P at the (10-12)[1-210] symmetric tilt grain boundary in hcp Ru, substituting for Ru, 1.46 solute atoms per nm²
functional: r²SCAN + Landauer transport
remark: this method missed its lab check on pure metals' clean boundaries; may not be converged
specific resistance added to the clean boundary's: 0.003 fΩ m²
specific resistance: 0.547 fΩ m²
mean electron reflection probability: 48.8 %
Landauer conductance per area: 0.8919 ×10¹⁵ S/m²

Ru at the Σ3 (112)[1-10] symmetric tilt grain boundary in fcc Cu, substituting for Cu, 3.19 solute atoms per nm²
functional: LAK + Landauer transport
remark: the same calculation in r2SCAN missed its lab check on pure metals' clean boundaries; may not be converged
specific resistance added to the clean boundary's: 0.477 fΩ m²
specific resistance: 0.586 fΩ m²
mean electron reflection probability: 39.7 %
Landauer conductance per area: 0.6775 ×10¹⁵ S/m²

Ru at the Σ3 (112)[1-10] CTB in BCC Mo, substitutional (Mo replaced), solute loading 2.74 atoms per nm²
functional: r²SCAN + Landauer transport
remark: this method missed its lab check on pure metals' clean boundaries; may not be converged
specific resistance added to the clean boundary's: 0.018 fΩ m²
specific resistance: 0.679 fΩ m²
mean electron reflection probability: 44.9 %
Landauer conductance per area: 0.6611 ×10¹⁵ S/m²